RPBE on r2SCAN geometries predicts that Ta diffusion via vacancies in Ti5Si3 (pentatitanium trisilicide) (P63/mcm) (replacing titanium, with a titanium-site vacancy as its partner) (remark: not checked against measurements) has a solute–vacancy binding energy (positive = attractive) of 0.03 eV.
scalar-relativistic r2SCAN predicts that an isolated system of two neutral rhodium atoms (lowest state identified, spin-unrestricted SCF) has a N_α − N_β at R = 0.9 Å of 2, a N_α − N_β at R = 1 Å of 2, a N_α − N_β at R = 1.1 Å of 2, a N_α − N_β at R = 1.2 Å of 2, a N_α − N_β at R = 1.3 Å of 2 and a N_α − N_β at R = 1.4 Å of 2.
r²SCAN gives a Ga atom (bonded to 4 O; 3.97 Å from the defect) at an O vacancy holding two H (charge +2; as one H on metal and a hydroxyl; the missing O was bonded to 3 Ga; nearest metals Ga at 1.8 Å, Ga at 1.9 Å, Ga at 2.2 Å, Ga at 3.4 Å and Ga at 3.7 Å) in amorphous GaZnO_x (Ga/Zn = 5/1) (remark: not checked against measurements; a learned potential made the glass; without the cell's charged background, about 0.2 eV higher per unit of positive charge; with the core hole its sign may differ) an initial-state chemical shift of the Ga 1s binding energy from its mean in the defect-free film of -0.37 eV and an initial-state gallium 1s core-electron binding energy minus that of the same atom without the defect of 0.24 eV.
ωB97M-V//ωB97X-D3(BJ) gives the gas-phase ion-pair formation e⁻ + ZrCl4(thf) → ZrCl4⁻ + THF⁺ + e⁻ (thf: tetrahydrofuran) (remark: not checked against measurements) a thermochemical onset at 0 K of 8.51 eV.
scalar-relativistic r2SCAN gives the Ag–Hg pair (neutral atoms, isolated) (pair energy minus the sum of the isolated-atom energies, lowest state found) (remark: not checked against measurements) a two-body interaction energy at 0.9 Å separation of 486.4 eV, a two-body interaction energy at 1 Å separation of 310.5 eV, a two-body interaction energy at 1.1 Å separation of 201.7 eV, a two-body interaction energy at 1.2 Å separation of 132.4 eV, a two-body interaction energy at 1.3 Å separation of 87.73 eV and a two-body interaction energy at 1.4 Å separation of 58.11 eV.
PBE0-D3(BJ)//ωB97X-D3(BJ) gives the gas-phase ion-pair formation e⁻ + SiCl2(py) → SiCl2⁻ + pyridine⁺ + e⁻ (py: pyridine) (remark: not checked against measurements) a thermochemical onset at 0 K of 8.74 eV.
harmonic transition-state theory on r2SCAN+rVV10//rev-vdW-DF2 predicts that CH4* → CH3* + H* on Mo(321) precovered with 5.4 C/nm² (A = 1.11 nm²) (remark: the same calculation in rev-vdW-DF2 missed its lab check on clean surfaces' barriers; the layer has a lower arrangement that the search missed; the surface itself rearranges; counts from the reactant's rearranged layer; any barrier to entering the layer is left out) has a log₁₀ of the reaction probability per gas-surface collision at 300 °C, without blocking by the layer of -0.1.
r2SCAN on r2SCAN+rVV10 geometries predicts that a C atom (in C2H3O; bonded to O and C, and to Ni of the surface) of reacted acetic acid (split into C2H3O (on Al and Ni) and OH (on Al and Ni)) on clean (110) surface of NiAl (at a coverage of 1.08/nm²) (remark: other products may be lower) has a ground-state Bader charge of C of 0.54 e, a net Bader charge of the core-ionized carbon atom, core-hole charge included of -0.36 e and a screening electrons gained by the adsorbate with the core hole (Bader count, which overstates charge transfer) of 1.17.
rev-vdW-DF2 predicts that CH2NH adsorbed on Al/Ir-terminated IrAl(110) (remark: this method missed its lab check on binding energies) has a harmonic-oscillator adsorption free energy at 10 Pa, 200 °C of -0.28 eV, a harmonic-oscillator adsorption free energy at 10 Pa, 300 °C of 0.00 eV and a harmonic-oscillator adsorption free energy at 10 Pa, 400 °C of 0.27 eV.
r2SCAN+rVV10 gives the reaction SiMe2(NMe2)2 → C6H17N2Si* + H* (by C-H scission; SiMe2(NMe2)2 = bis(dimethylamino)dimethylsilane) on clean Ru(0001) surface (supercell area of 1.01 nm²) (remark: not checked against measurements) an adsorbed-product state energy with respect to the isolated reactants (with annealing of the surface) of -2.75 eV.
rev-vdW-DF2 gives the Rh-Al compound Rh4Al13 (C2/m) a maximum phonon frequency without LO-TO splitting of 446 1/cm, a zero-point energy of 0.041 eV atom⁻¹ and a lattice vibrational entropy at T = 298 K per mol of formula units of 470.7 J/(mol K).
ωB97M-V//ωB97X-D3(BJ) predicts that the gas-phase dissociative ionization e⁻ + AlBr3(C2H4) → AlBr3 + C2H4⁺ + 2 e⁻ (remark: not checked against measurements) has a thermochemical onset at 0 K of 10.77 eV.
r2SCAN+rVV10 with PBEsol's Born charges and ε∞ predicts that (Al, Li) co-doped anatase TiO2 (2 Al_Ti + 2 Li_i in 8 f.u.) (lowest-energy config. found, stress = 0, SG P-4m2, ideal anatase axes, a ≤ b, single domain, const. strain, T = 0 K) (remark: this method missed its lab check) has a secant permittivity along b between ±1 MV/cm of 69.3, a field-induced polarization along b at 1 MV/cm of 6.05 μC cm⁻² and an energy stored per unit volume in a 1 MV/cm field parallel to b of 2.75 J/cm³.
LDA predicts that polar orthorhombic Hf0.5Zr0.5O2 (space group 29) with a cation-site Te fraction of 6.25% (0 GPa, Hf15Zr15Te2O64 quasirandom supercell, single configuration, single domain, 1-axis on the long axis, 3-axis on the polarization vector as defined from cubic fluorite) (remark: not checked against measurements) has a piezoelectric strain coefficient d33 of -2.1 pm/V, a piezoelectric strain coefficient d31 of -1.8 pm/V, a piezoelectric strain coefficient d32 of -1.9 pm/V, a piezoelectric strain coefficient d15 of -2.3 pm/V, a piezoelectric strain coefficient d24 of 7.5 pm/V and an effective piezoelectric coefficient d33,f of a clamped film along c of -3.43 pm/V.
r²SCAN gives a vacancy of Y next to interstitial H in cubic Y2O3 (Ia-3) (charge -2, on the Y site with 6 O at 2.25 to 2.33 Å) (remark: such values missed their lab check) an initial-state chemical shift of the oxygen 1s binding energy for one atom 1.6 Å from the centre of the defect, referenced to the perfect lattice of 0.64 eV, an initial-state chemical shift of the oxygen 1s binding energy for one atom 2.2 Å from the centre of the defect, referenced to the perfect lattice of -1.12 eV, an initial-state chemical shift of the oxygen 1s binding energy for one atom 2.8 Å from the centre of the defect, referenced to the perfect lattice of -1.06 eV, an O 1s binding-energy shift from the defect-free crystal in the initial-state approximation (average of 2 atoms 2.9 Å from the defect center) of -1.27 eV, an initial-state chemical shift of the oxygen 1s binding energy for one atom 3.2 Å from the centre of the defect, referenced to the perfect lattice of -1.17 eV and an initial-state chemical shift of the oxygen 1s binding energy for one atom 4.0 Å from the centre of the defect, referenced to the perfect lattice of -0.35 eV.
a mean-field microkinetic model on r2SCAN+rVV10//rev-vdW-DF2 (worse than guessing on published processes) gives thermal ALD of CoAl on Al/Co-terminated CoAl(110) from Co(iPr-amd)2, then Al(N(CH3)2)3, then H2 (doses: 10 Pa for 2 s then 100 Pa for 10 s then 100 Pa for 10 s, with 5 s purges, iPr-amd: N,N'-diisopropylacetamidinate) (remark: this model missed its lab check; the precursor already loosens a ligand as it lands; the model has no sink for the precursor's carbon, so any that stays limits growth; the precursor may be bound too weakly, as this method favours another spin; the slab's lower magnetic state isn't used; no growth of CoAl, with solid AlN favoured; that may be false, as this functional puts deposition too far uphill) a net Al GPC at 100 °C of 0.00 atoms/nm² and a net Co GPC at 100 °C of 0.00 atoms/nm².
r²SCAN predicts that wurtzite AlN doped with 16.7% B on the cation sites (ε = -2% (biaxial), (0001) film, Al40B8N48 SQS supercell, collective wurtzite-to-wurtzite inversion via the layered-hexagonal geometry) (remark: the same calculation in r2SCAN+rVV10 missed its lab check; real films switch at far lower fields) has an intrinsic coercive field from the maximum slope of the switching path, forward of 44.0 MV/cm and an E_c (intrinsic, max. path slope, backward) of 44.0 MV/cm.
r²SCAN predicts that the C_Al-C_Al complex in alpha-aluminum oxide (charge +2, Ci symmetry, local vibrational mode: the highest of 6, shared by the defect's C and C) has a mode kinetic energy fraction on the second of the defect's two C atoms of 0.36, a KE(C)/KE(mode) for one of the defect's two C atoms of 0.35, a fraction of the mode's kinetic energy on an O atom 1.27 Å from the defect's C (larger fraction of 2 such atoms) of 0.12, a proportion of the vibrational mode's kinetic energy carried by an O neighbour 1.27 Å away from the C of the defect (lesser share of 2 such neighbours) of 0.11 and a tilt of the oscillation direction away from the c-axis for the other C atom of the defect complex of 85 °.
harmonic transition-state theory on r2SCAN+rVV10//rev-vdW-DF2 gives the reaction Si3H8* → SiH3SiH2* + SiH3* on Si-terminated TiSi(210) (axes b < c < a) (remark: the same calculation in rev-vdW-DF2 missed its lab check on barriers; it probably has a faster way to split) a common logarithm of the rate constant of the back reaction in s⁻¹ per site, at 300 °C and unit coverages of 5.3 and a common logarithm of the reaction probability per molecule striking the surface from the gas at 300 °C of 0.0.
r2SCAN+rVV10 predicts that wurtzite Al0.67Sc0.33N doped with 12.5% La on the cation sites (zero stress, single Al26Sc16La6N48 SQS, homogeneous polarization switching via the nonpolar h-BN-like phase) has a mean displacement of the anion sublattice relative to the cation sublattice of 1.053 Å and a mean effective charge of an anion over its switching displacement of -3.02 e.
transition-state theory on HSE06-D3(BJ)//r2SCAN+rVV10 with a ωB97M-V cluster correction predicts that the etch step (*GeH)(*Si)2SiH + H2O(g) → (*GeH)(*Si)SiH(OH) + *SiH (H2O breaking the Si-Si back bond) on (2×1)-reconstructed Si0.5Ge0.5(100) surface with each dimer atom terminated by one hydrogen atom (scission of the 2.36 Å bond at the Si center initially coordinated by one H (1.49 Å), two Si (2.35, 2.36 Å) and one Ge (2.46 Å), 1.22 nm² cell) (remark: r2SCAN+rVV10 missed its lab check on barriers; one random arrangement of the alloy) has a log₁₀ of the barrier-crossing rate (s⁻¹ per free site) from the gas phase at 25 °C and 1 Torr of -20.9, a log₁₀ of the barrier-crossing rate (s⁻¹ per free site) from the gas phase at 250 °C and 1 Torr of -10.9, a log₁₀ of the barrier-crossing rate (s⁻¹ per free site) from the gas phase at 600 °C and 1 Torr of -5.5, a log10 of the elementary-step rate constant in s⁻¹ from the adsorbed state at T = 25 °C of -15.6 and a log10 of the elementary-step rate constant in s⁻¹ from the adsorbed state at T = 250 °C of -4.4.
transition-state theory on ωB97M-V//r2SCAN+rVV10 gives tricarbonyl(trimethylenemethane)ruthenium adsorbed on a full inhibitor layer of acetic acid (bound by AcOH + NH2* → C2H3O2* + NH3; 4.3 per nm²), less one molecule per cell, on amorphous Si3N4, surface groups: 4.3 NH2/nm² + 4.3 NH/nm² (supercell area of 1.16 nm²) (remark: not checked against measurements; one patch of a glass that a learned potential made; the slab has a lower form; with estimated vibrations) an Arrhenius activation energy for molecular desorption (250 °C) of 0.61 eV, a decadic logarithm of the molecular desorption rate constant in s⁻¹ at 150 °C of 10.2, a decadic logarithm of the molecular desorption rate constant in s⁻¹ at 250 °C of 11.7 and a decadic logarithm of the molecular desorption rate constant in s⁻¹ at 350 °C of 12.6.
r²SCAN predicts that an O atom (bonded to 1 In and 2 Zn; 2.33 Å from the defect) at an O vacancy holding one H (charge -1; as H on metal; the missing O was bonded to 1 In, 1 Ga and 1 Zn; nearest metals Ga at 1.8 Å, Zn at 2.1 Å, In at 2.6 Å, Zn at 2.7 Å and Zn at 3.3 Å) in non-crystalline InGaZnO4 (remark: such values missed their lab check; a learned potential made the glass; it may ionize in a larger cell; metals trap two of the electrons, and in HSE06 such forms are almost never as stable as charge +1; includes a lasting rearrangement of the glass) has a NQCC C_Q for ¹⁷O of 1.84 MHz and an EFG asymmetry parameter η of 0.53.
r²SCAN gives an O atom (bonded to 4 In; 2.97 Å from the defect) at an O vacancy holding one H (charge +1; as H on metal; the missing O was bonded to 3 In; nearest metals In at 2.1 Å, In at 2.3 Å, In at 3.1 Å, In at 3.7 Å and In at 3.9 Å) in non-crystalline In2O3 (remark: such values missed their lab check; a learned potential made the glass; includes a lasting rearrangement of the glass) a NQCC C_Q for ¹⁷O of 2.13 MHz and an EFG asymmetry parameter η of 0.68.